Simulation summary

At the DFT (r2SCAN) level, Co3Rh8Ge4 [P4/mmm] shows a shear modulus of 92 GPa and a Young's modulus of 241 GPa.
At the r²SCAN+rVV10 level, LiGaSe2 [I-42d, #122] shows a shear modulus of 19 GPa and a Young's modulus of 50 GPa.
According to r²SCAN+rVV10, LuCdAsSe [Pnma, #62] has a shear modulus of 33 GPa and a Young's modulus of 83 GPa.
According to DFT (PBEsol), Tl3CaCdTa3O14 [C2/c, #15] has a shear modulus of 59 GPa and a Young's modulus of 156 GPa.
According to DFT (r2SCAN), Ti4CuAu3 [Pmmn, #59] has a shear modulus of 51 GPa and a Young's modulus of 136 GPa.
At the DFT (r2SCAN) level, Nb2CuZn2Al [Cmcm] shows a shear modulus of 99 GPa and a Young's modulus of 248 GPa.
At the DFT (r2SCAN) level, NaBa3CaSiS4 [I-4] shows a shear modulus of 23 GPa and a Young's modulus of 57 GPa.
According to r²SCAN+rVV10, KLiPt3Zn2Ga3 [P4/nmm, #129] has a shear modulus of 19 GPa and a Young's modulus of 51 GPa.
According to r²SCAN+rVV10, Pd6B [C2/c, #15] has a shear modulus of 44 GPa and a Young's modulus of 122 GPa.
At the r²SCAN+rVV10 level, ordered GaSb0.2As0.8 [P2_1, #4] shows a shear modulus of 44 GPa and a Young's modulus of 110 GPa.
According to r²SCAN+rVV10, SiOS3 [I-4, #82] has a shear modulus of 13 GPa and a Young's modulus of 31 GPa.
According to r²SCAN+rVV10, γ-CsPbCl3 has a shear modulus of 8 GPa and a Young's modulus of 21 GPa. In experiments on CsPbCl3 (cubic perovskite, Pm-3m), the shear modulus is 5.67 GPa (single crystal, 323 K, isotropic Hill average from single-crystal elastic constants, ultrasonic pulse).
At the DFT (r2SCAN) level, Zr3C2Bi2 [R-3m, #166] shows a shear modulus of 28 GPa and a Young's modulus of 73 GPa.
At the r²SCAN+U level, Hf2TaV3O14 [R-3, #148] shows a shear modulus of 32 GPa and a Young's modulus of 83 GPa.
According to DFT (r2SCAN), Bi2Ge2O7 [Fd-3m, #227] has a shear modulus of 87 GPa and a Young's modulus of 228 GPa.
According to DFT (r2SCAN), Ti15Sn4WO40 [P-1, #2] has a shear modulus of 101 GPa and a Young's modulus of 260 GPa.
According to r²SCAN+rVV10, Rb3Ba4Ca8Si5As2 [P4/mmm, #123] has a shear modulus of 15 GPa and a Young's modulus of 35 GPa.
At the DFT (PBEsol) level, WB6O12 [R-3, #148] shows a shear modulus of 22 GPa and a Young's modulus of 55 GPa.
At the DFT (r2SCAN) level, BaYHO2 [P3_221, #154] shows a shear modulus of 45 GPa and a Young's modulus of 115 GPa.
At the r²SCAN+U level, Ba2Fe2O5 [Imma] shows a shear modulus of 54 GPa and a Young's modulus of 140 GPa.
At the r²SCAN+rVV10 level, Na6Mg3Si4Se12 [P2] shows a shear modulus of 24 GPa and a Young's modulus of 60 GPa.
According to DFT (r2SCAN), CoNi2OsIr2Pt4 [P4mm, #99] has a shear modulus of 138 GPa and a Young's modulus of 354 GPa.
According to r²SCAN+rVV10, Pd3PtAs8 [R-3, #148] has a shear modulus of 76 GPa and a Young's modulus of 192 GPa.
According to r²SCAN+rVV10, Li2VF6 [P4_2/mnm, #136] has a shear modulus of 35 GPa and a Young's modulus of 89 GPa.